* Sc₂O₂Se (#139), neutral missing Sc atom (v_Sc), 45-atom cell, from the pure elements: revPBE (remark: doubtful: it includes the strain energy of another functional's geometry) formation energy 8.0 eV
* MgTiO₃ (#12), neutral missing O atom (v_O) (5-fold site), 30-atom cell, from the pure elements: MACE-MPA-0 (machine-learned potential) formation energy 5.7 eV
* Cd₄SSe₂Te (#156), neutral missing S atom (v_S), 32-atom cell, from the pure elements: PBEsol (remark: doubtful: it includes the strain energy of another functional's geometry) formation energy 3.4 eV
* InGaAs2 (P3m1), neutral In vacancy (site 1 of 3), 48-atom cell, from the pure elements: r²SCAN+D4 (remark: doubtful: it includes the strain energy of another functional's geometry) formation energy 3.3 eV
* HfTa2Nb2C5 (Cm), neutral C vacancy (next to 3 Nb and 3 Ta), 30-atom cell, from the pure elements: PBE formation energy -0.1 eV
* Na₂WO₄ (#227), neutral missing W atom (v_W), 56-atom cell, from the pure elements: vdW-DF-C09 (remark: doubtful: it includes the strain energy of another functional's geometry) formation energy 16.9 eV
* Si4GeC3 (P-43m), neutral Ge interstitial, 32-atom cell, from the pure elements: PET-OMat-S (machine-learned potential) formation energy 3.4 eV
* Li2PtSb (F-43m), neutral Li-on-Pt antisite, 32-atom cell, from the pure elements: PBE formation energy 0.6 eV
* Sn₄As₃ (#166), neutral missing As atom (v_As) (site 1 of 2), 28-atom cell, Sn-rich: PET-MAD-S 1.6 (machine-learned potential) formation energy 1.3 eV
* Ti₄C₃N (#166), neutral missing C atom (v_C) (site 2 of 2), 32-atom cell, from the pure elements: PBEsol (remark: doubtful: it includes the strain energy of another functional's geometry) formation energy 1.0 eV
* AgCuIn₄ (#97), neutral missing Ag atom (v_Ag), 24-atom cell, from the pure elements: PET-OMAD-S (machine-learned potential) formation energy 0.4 eV
* AlSnN₂H (#187), neutral Sn-on-Al antisite defect (Sn_Al), 30-atom cell, from the pure elements: PBEsol formation energy 2.6 eV
* scheelite ZrGeO₄, neutral missing O atom (v_O), 24-atom cell, from the pure elements: LDA (remark: doubtful: it includes the strain energy of another functional's geometry) formation energy 4.4 eV
* WMo₃S₄Se₄ (#156), neutral missing S atom (v_S) (site 3 of 4), 36-atom cell, from the pure elements: PBE+D3(BJ) formation energy 3.4 eV
* Ag2Cu2Al (I4mm), neutral Cu vacancy (8-fold site), 25-atom cell, from the pure elements: PBEsol formation energy 0.5 eV
* PtSe₂, neutral missing Pt atom (v_Pt) in a sheet, 36-atom cell, Se-rich: PET-OMAD-S (machine-learned potential) formation energy 2.3 eV